Zn3Al5Re4O11N5 (#160) by r²SCAN => net magnetic moment μ 0.0 μB per atom
Ca2Ru3O8 (#166) by r²SCAN => net magnetic moment μ 0.0 μB per atom
Cu2W4O13 (#1) by r²SCAN => net magnetic moment μ 0.0 μB per atom
Ta4Pt4In3Ga (#215) by r2SCAN+rVV10 => net magnetic moment μ 0.0 μB per atom
WAl2C3 (#36) by r²SCAN => net magnetic moment μ 0.0 μB per atom
CaSe (P63/mmc) by r²SCAN => net magnetic moment μ 0.0 μB per atom
Zr2O (#141) by r²SCAN => net magnetic moment μ 0.0 μB per atom
Mg2In4SeS7 (#2) by r2SCAN+rVV10 => net magnetic moment μ 0.0 μB per atom
Mg3TeSe2 (Imm2) by r2SCAN+rVV10 => net magnetic moment μ 0.0 μB per atom
Ba2Bi2O5 (#14) by r2SCAN+rVV10 => net magnetic moment μ 0.0 μB per atom
Be3B13N15 (#160) by r²SCAN => net magnetic moment μ 0.0 μB per atom
Mo6Ni3GeN2 (#5) by r²SCAN => net magnetic moment μ 0.0 μB per atom
BaTi2Tc3 (P4/nmm) by r²SCAN => net magnetic moment μ 0.0 μB per atom
HfW2O6 (Pbcn) by r²SCAN => net magnetic moment μ 0.0 μB per atom
Rb4U5O15 (P4/mmm) by r²SCAN => net magnetic moment μ 0.0 μB per atom
Nb11FeSi24 (#21) by r²SCAN => net magnetic moment μ 0.0 μB per atom
SrZn11 (I41/amd) by r2SCAN+rVV10 => net magnetic moment μ 0.0 μB per atom
TbIrSi (#62) by GGA-PBEsol (remark: 4f moments left out) => net magnetic moment μ 0.0 μB per atom
Cs2RbMg2Cl7 (#139) by r2SCAN+rVV10 => net magnetic moment μ 0.0 μB per atom
CsRhCuAs2 (I-4m2) by r²SCAN => net magnetic moment μ 0.0 μB per atom
GdAg24InAl6F48 (P1) by r²SCAN (remark: the magnetic order is undecided) => net magnetic moment μ 0.1 μB per atom
ScH2Cl (#164) by r²SCAN => net magnetic moment μ 0.0 μB per atom
La2AuAs4 (Pm) by r²SCAN => net magnetic moment μ 0.0 μB per atom
scheelite-type KTcO4 (#88) by r2SCAN+rVV10 => net magnetic moment μ 0.0 μB per atom